Simulation summary

Calculations on an O atom (bonded to 3 In and 1 Zn; 3.53 Å from the defect) at an O vacancy (charge 0; the missing O was bonded to 3 In; nearest metals In at 1.8 Å, In at 1.8 Å, In at 2.1 Å, Ga at 3.6 Å and Zn at 3.7 Å) in amorphous InGaZnO_x (In/Ga/Zn molar ratio 3/1/2) with r2SCAN (remark: not checked against measurements; a learned potential made the glass; with the core hole its sign may differ) yield a ΔEB(O 1s, initial state) with respect to the pristine-film O average of -0.16 eV and an initial-state ΔBE(O 1s) vs. the same atom without the defect of -0.09 eV.
Calculations on an O atom (neighbours Ga at 1.95 Å (which has 4 O), In at 2.22 Å (5 O), In at 2.25 Å (6 O), In at 2.47 Å (5 O); 3.87 Å from the defect) at interstitial H (charge -1; as H on metal; nearest metals Ga at 1.5 Å, Ga at 1.9 Å, Ga at 3.1 Å, Ga at 3.6 Å and In at 3.8 Å) in amorphous InGaZnO_x (In/Ga/Zn molar ratio 2/3/1) with r2SCAN (remark: not checked against measurements; a learned potential made the glass; usually not the lowest form at this charge; includes a lasting rearrangement of the glass; without the cell's charged background, about 0.2 eV higher per unit of positive charge; with the core hole its sign may differ) yield a ΔEB(O 1s, initial state) with respect to the pristine-film O average of 0.02 eV and an initial-state ΔBE(O 1s) vs. the same atom without the defect of 0.46 eV.
Calculations on an O atom (bonded to 4 In; 3.62 Å from the defect) at an O vacancy (charge +2; the missing O was bonded to 2 In, 1 Ga and 1 Zn; nearest metals Zn at 2.0 Å, Ga at 2.4 Å, In at 2.4 Å, In at 2.4 Å and Zn at 3.2 Å) in amorphous InGaZnO_x (In/Ga/Zn molar ratio 2/1/2) with r2SCAN (remark: not checked against measurements; a learned potential made the glass; includes a lasting rearrangement of the glass; without the cell's charged background, about 0.2 eV higher per unit of positive charge; with the core hole its sign may differ) yield a ΔEB(O 1s, initial state) with respect to the pristine-film O average of 0.81 eV and an initial-state ΔBE(O 1s) vs. the same atom without the defect of 0.15 eV.
With r2SCAN, we obtain for an O atom (bonded to 2 In and 1 Ga; 3.68 Å from the defect) at an O vacancy holding one H (charge +1; as H on metal; the missing O was bonded to 2 In and 2 Ga; nearest metals In at 2.2 Å, Ga at 2.4 Å, Ga at 2.4 Å, In at 2.8 Å and Ga at 3.4 Å) in amorphous In-Ga oxide (In:Ga = 1:1) (remark: not checked against measurements; a learned potential made the glass; without the cell's charged background, about 0.2 eV higher per unit of positive charge; with the core hole its sign may differ) a ΔEB(O 1s, initial state) with respect to the pristine-film O average of -0.29 eV and an initial-state ΔBE(O 1s) vs. the same atom without the defect of -0.07 eV.
Calculations on an O atom (bonded to 1 In and 3 Zn; 3.70 Å from the defect) at interstitial H (charge +1; as a hydroxyl; nearest metals Ga at 2.3 Å, Zn at 2.6 Å, Zn at 2.9 Å, Zn at 3.6 Å and Zn at 3.6 Å) in low-density a-InGaZnO4 (ρ = 5.53 g/cm³) with r2SCAN (remark: not checked against measurements; a learned potential made the glass; includes a lasting rearrangement of the glass; without the cell's charged background, about 0.2 eV higher per unit of positive charge; with the core hole its sign may differ) yield a ΔEB(O 1s, initial state) with respect to the pristine-film O average of -0.04 eV and an initial-state ΔBE(O 1s) vs. the same atom without the defect of -0.03 eV.
With r2SCAN, we obtain for an O atom (bonded to 4 Zn; 3.20 Å from the defect) at an O vacancy (charge +2; the missing O was bonded to 4 Zn; nearest metals Zn at 1.9 Å, Zn at 2.3 Å, Zn at 2.3 Å, Zn at 2.6 Å and Zn at 3.1 Å) in amorphous In-Zn oxide (In:Zn = 1:5) (remark: not checked against measurements; a learned potential made the glass; without the cell's charged background, about 0.2 eV higher per unit of positive charge; with the core hole its sign may differ) a ΔEB(O 1s, initial state) with respect to the pristine-film O average of 0.17 eV and an initial-state ΔBE(O 1s) vs. the same atom without the defect of 0.38 eV.
With r2SCAN, we obtain for an O atom (bonded to 4 Zn; 3.80 Å from the defect) at interstitial H (charge +1; as a hydroxyl; nearest metals Zn at 2.4 Å, Zn at 2.5 Å, Zn at 2.5 Å, Zn at 2.6 Å and Ga at 2.8 Å) in amorphous InGaZnO_x (In/Ga/Zn molar ratio 1/3/6) (remark: not checked against measurements; a learned potential made the glass; without the cell's charged background, about 0.2 eV higher per unit of positive charge; with the core hole its sign may differ) a ΔEB(O 1s, initial state) with respect to the pristine-film O average of -0.33 eV and an initial-state ΔBE(O 1s) vs. the same atom without the defect of 0.08 eV.
With r2SCAN, we obtain for an O atom (neighbours Ga at 1.82 Å (which has 4 O), Zn at 1.94 Å (4 O), Zn at 1.98 Å (4 O); 2.89 Å from the defect) at an O vacancy (charge +2; the missing O was bonded to 3 Ga; nearest metals Ga at 2.3 Å, Ga at 2.6 Å, Ga at 2.8 Å, Ga at 2.8 Å and Zn at 2.9 Å) in amorphous InGaZnO_x (In/Ga/Zn molar ratio 1/3/2) (remark: not checked against measurements; a learned potential made the glass; without the cell's charged background, about 0.2 eV higher per unit of positive charge; with the core hole its sign may differ) a ΔEB(O 1s, initial state) with respect to the pristine-film O average of 0.08 eV and an initial-state ΔBE(O 1s) vs. the same atom without the defect of 0.28 eV.
Calculations on an O atom (bonded to 2 In and 1 Ga; 3.67 Å from the defect) at interstitial H (charge +1; as a hydroxyl; nearest metals Ga at 2.4 Å, In at 2.4 Å, Ga at 2.6 Å, Ga at 2.6 Å and In at 2.8 Å) in amorphous In-Ga oxide (In:Ga = 2:1) with r2SCAN (remark: not checked against measurements; a learned potential made the glass; includes a lasting rearrangement of the glass; without the cell's charged background, about 0.2 eV higher per unit of positive charge; with the core hole its sign may differ) yield a ΔEB(O 1s, initial state) with respect to the pristine-film O average of 0.10 eV and an initial-state ΔBE(O 1s) vs. the same atom without the defect of 0.23 eV.
Calculations on an O atom (bonded to 2 In and 2 Zn; 3.16 Å from the defect) at an O vacancy (charge +2; the missing O was bonded to 1 In and 3 Zn; nearest metals Zn at 2.3 Å, Zn at 2.3 Å, Zn at 2.5 Å, In at 2.5 Å and Zn at 3.0 Å) in amorphous oxide of In and Zn in the atomic ratio 1:1 with r2SCAN (remark: not checked against measurements; a learned potential made the glass; without the cell's charged background, about 0.2 eV higher per unit of positive charge; with the core hole its sign may differ) yield a ΔEB(O 1s, initial state) with respect to the pristine-film O average of 0.35 eV and an initial-state ΔBE(O 1s) vs. the same atom without the defect of 0.25 eV.
With r2SCAN, we obtain for an O atom (bonded to 1 In, 1 Ga and 2 Zn; to 2 In and 2 Zn without the defect; 2.79 Å from the defect) at an O vacancy (charge +2; the missing O was bonded to 1 In and 2 Zn; nearest metals Zn at 2.2 Å, Zn at 2.3 Å, In at 2.4 Å, Zn at 3.1 Å and In at 3.1 Å) in amorphous InGaZnO_x (In/Ga/Zn molar ratio 2/1/3) (remark: not checked against measurements; a learned potential made the glass; without the cell's charged background, about 0.2 eV higher per unit of positive charge; with the core hole its sign may differ) a ΔEB(O 1s, initial state) with respect to the pristine-film O average of -0.37 eV and an initial-state ΔBE(O 1s) vs. the same atom without the defect of 0.31 eV.
Calculations on an O atom (bonded to 2 In, 1 Ga and 1 Zn; to 2 In and 2 Zn without the defect; 2.77 Å from the defect) at interstitial H (charge -1; as a hydroxyl; nearest metals In at 2.7 Å, In at 2.8 Å, In at 2.9 Å, In at 3.0 Å and Zn at 3.1 Å) in amorphous In-Ga-Zn oxide (In:Ga:Zn = 3:1:1) with r2SCAN (remark: not checked against measurements; a learned potential made the glass; metals trap two of the electrons, and in HSE06 such forms are almost never as stable as charge +1; includes a lasting rearrangement of the glass; without the cell's charged background, about 0.2 eV higher per unit of positive charge; with the core hole its sign may differ) yield a ΔEB(O 1s, initial state) with respect to the pristine-film O average of -0.17 eV and an initial-state ΔBE(O 1s) vs. the same atom without the defect of -0.07 eV.